Calculated properties

glassy HfSiScAlO$_{x}$ (Hf:Si:Sc:Al = 62:19:13:6) by DFT (r2SCAN) (remark: a learned potential made the glass) => static dielectric constant 14.0
amorphous Hf50Ti30Sr20 oxide by DFT (r2SCAN) (remark: a learned potential made the glass) => static dielectric constant 20.4
glassy HfAlTiO$_{x}$ (Hf:Al:Ti = 73:17:10) by r²SCAN+rVV10 (remark: a learned potential made the glass) => density 8.108 g/cm³, Young's modulus 150 GPa, mean coordination of the cations 6.05, mean bond length 2.051 Å, formation energy -3.60 eV/atom
glassy LaSiAlO$_{x}$ (La:Si:Al = 50:28:22) by a learned potential => density 4.700 g/cm³, number density 68.26 atoms/nm³, mean coordination of the cations 5.646
amorphous Ag5Se95 by r²SCAN+rVV10 (remark: a learned potential made the glass) => density 4.539 g/cm³, Young's modulus 15.3 GPa, mean coordination 2.24, mean bond length 2.418 Å, formation energy 0.0925 eV/atom
glassy Si–Te (48 at.% Si and 52 at.% Te) by r²SCAN+rVV10 (remark: a learned potential made the glass) => density 4.101 g/cm³, Young's modulus 25.7 GPa, mean coordination 2.97, mean bond length 2.490 Å, formation energy 0.0539 eV/atom
amorphous Al oxynitride with 11% N by DFT (r2SCAN) (remark: a learned potential made the glass) => static dielectric constant 8.97
amorphous Si51Sr30Zr19 oxynitride with 19% N by r²SCAN with HSE06's shift (remark: a learned potential made the glass) => calculated Tauc gap 4.37 eV, refractive index at 633 nm 1.803
glassy LaAlZrO$_{x}$ (La:Al:Zr = 53:41:6) by r²SCAN+rVV10 (remark: a learned potential made the glass) => density 5.214 g/cm³, Young's modulus 96.3 GPa, mean coordination of the cations 5.78, mean bond length 2.264 Å, formation energy -3.54 eV/atom
glassy Ge–Te–Se–S (25 at.% Ge, 14 at.% Te, 47 at.% Se and 14 at.% S) by r²SCAN with HSE06's shift (remark: a learned potential made the glass; this method failed a lab check: Tauc gap, between like materials) => calculated Tauc gap 1.54 eV
glassy LaSiHfO$_{x}$ (La:Si:Hf = 60:33:7) by r²SCAN+rVV10 (remark: a learned potential made the glass) => density 5.469 g/cm³, Young's modulus 80.7 GPa, mean coordination of the cations 6.04, mean bond length 2.291 Å, formation energy -3.54 eV/atom
non-crystalline Co–Ta (88 at.% Co and 12 at.% Ta) by DFT (r2SCAN) (remark: a learned potential made the glass) => density 10.43 g/cm³, mean coordination 12.6, mean bond length 2.560 Å, formation energy 0.0756 eV/atom
glassy As–Sb–Se (13 at.% As, 34 at.% Sb and 53 at.% Se) by DFT (r2SCAN) (remark: a learned potential made the glass) => static dielectric constant 22.6
amorphous Ge24As23S28Se25 by r²SCAN with HSE06's shift (remark: a learned potential made the glass; this method failed a lab check: Tauc gap, between like materials) => calculated Tauc gap 1.64 eV
glassy hafnium niobium oxide (Nb/(Hf+Nb) = 0.23) by r²SCAN with HSE06's shift (remark: a learned potential made the glass) => calculated Tauc gap 4.54 eV, refractive index at 633 nm 2.126
glassy Si-Mg-O-N (cation ratio Si:Mg = 62:38, N/(N+O) = 0.07) by hybrid DFT (HSE06) (remark: a learned potential made the glass) => calculated gap with tail states 4.57 eV
non-crystalline Ni–Ti–Co (53 at.% Ni, 39 at.% Ti and 8 at.% Co) by DFT (r2SCAN) (remark: a learned potential made the glass) => density 7.117 g/cm³, mean coordination 12.3, mean bond length 2.620 Å, formation energy -0.287 eV/atom
amorphous Hf68Zr17Al10Si5 oxide by r²SCAN+rVV10 (remark: a learned potential made the glass) => density 8.118 g/cm³, Young's modulus 150 GPa, mean coordination of the cations 6.22, mean bond length 2.081 Å, formation energy -3.63 eV/atom
glassy tantalum zirconium hafnium oxide (Zr/(Ta+Zr+Hf) = 0.12, Hf/(Ta+Zr+Hf) = 0.1) by r²SCAN+rVV10 (remark: a learned potential made the glass) => density 7.487 g/cm³, Young's modulus 96.9 GPa, mean coordination of the cations 5.85, mean bond length 1.997 Å, formation energy -3.16 eV/atom
amorphous Si69La12Ca10Li9 oxide by r²SCAN+rVV10 (remark: a learned potential made the glass) => density 2.988 g/cm³, Young's modulus 70.5 GPa, mean coordination of the cations 4.49, mean bond length 1.909 Å, formation energy -3.08 eV/atom
glassy Si-Ti-O-N (cation ratio Si:Ti = 94:6, N/(N+O) = 0.37) by hybrid DFT (HSE06) (remark: a learned potential made the glass) => calculated gap with tail states 2.96 eV
glassy Sb–Te–Se (22 at.% Sb, 49 at.% Te and 29 at.% Se) by r²SCAN with HSE06's shift (remark: a learned potential made the glass) => refractive index at 1550 nm 4.428
non-crystalline Co–Y (82 at.% Co and 18 at.% Y) by DFT (r2SCAN) (remark: a learned potential made the glass) => density 7.517 g/cm³, mean coordination 12.1, mean bond length 2.697 Å, formation energy 0.0198 eV/atom
glassy ZnSnGaO$_{x}$ (Zn:Sn:Ga = 41:32:27) by r²SCAN+rVV10 (remark: a learned potential made the glass) => density 5.879 g/cm³, Young's modulus 113 GPa, mean coordination of the cations 4.89, mean bond length 1.997 Å, formation energy -1.76 eV/atom
amorphous Al93Y7 oxynitride with 28% N by r²SCAN with HSE06's shift (remark: a learned potential made the glass) => calculated Tauc gap 4.56 eV, refractive index at 633 nm 1.827
amorphous Sb39Te61 by r²SCAN with HSE06's shift (remark: a learned potential made the glass; this method failed a lab check: Tauc gap, between like materials) => calculated Tauc gap 0.599 eV
glassy Al-Si-La-O-N (cation ratio Al:Si:La = 50:35:15, N/(N+O) = 0.21) by DFT (r2SCAN) (remark: a learned potential made the glass) => formation energy -2.72 eV/atom
glassy hafnium strontium oxide (Sr/(Hf+Sr) = 0.07) by DFT (r2SCAN) (remark: a learned potential made the glass) => static dielectric constant 20.9
glassy aluminum phosphorus oxide (P/(Al+P) = 0.2) by DFT (r2SCAN) (remark: a learned potential made the glass) => static dielectric constant 6.37
glassy YZrO$_{x}$ (Y:Zr = 51:49) by r²SCAN+rVV10 (remark: a learned potential made the glass) => density 5.301 g/cm³, Young's modulus 127 GPa, mean coordination of the cations 6.35, mean bond length 2.214 Å, formation energy -3.76 eV/atom
glassy Si–Te–Se (9 at.% Si, 62 at.% Te and 29 at.% Se) by r²SCAN with HSE06's shift (remark: a learned potential made the glass; this method failed a lab check: Tauc gap, between like materials) => calculated Tauc gap 0.683 eV
glassy Ge–As–Te–S (12 at.% Ge, 11 at.% As, 42.4 at.% Te and 34.6 at.% S) by a learned potential => density 4.305 g/cm³, number density 31.58 atoms/nm³, mean coordination 2.458